- Ca2BaAs2 (P-3m1): PET-OMAD-S (machine-learned potential) (remark: without LO-TO splitting) maximum zone-center phonon frequency (no LO-TO splitting) 205 cm-1
- MgCN2 (R-3m), (11-20) biaxial strain, ε = +1%: PBEsol (remark: without LO-TO splitting) maximum zone-center phonon frequency (no LO-TO splitting) 2137 cm-1
- BaHOBr (P63mc): SG4 (remark: without LO-TO splitting) maximum zone-center phonon frequency (no LO-TO splitting) 3660 cm-1
- chalcopyrite LiInTe2 (I-42d): PBEsol (remark: without LO-TO splitting) maximum zone-center phonon frequency (no LO-TO splitting) 329 cm-1
- AuY2LiO2Te2 (P-4m2), +0.8% [100] uniaxial strain: HISS (remark: without LO-TO splitting) maximum zone-center phonon frequency (no LO-TO splitting) 486 cm-1
- InSc2N3 (P-3m1): PBEsol (remark: without LO-TO splitting) maximum zone-center phonon frequency (no LO-TO splitting) 616 cm-1
- GaIn6As3Sb4 (Cm), 2 GPa: r2SCAN (remark: without LO-TO splitting) maximum zone-center phonon frequency (no LO-TO splitting) 242 cm-1
- Hg5CdS4Te2 (P3m1), uniaxially strained by +3% along [11-20], zero transverse strain: r2SCAN (remark: without LO-TO splitting) maximum zone-center phonon frequency (no LO-TO splitting) 265 cm-1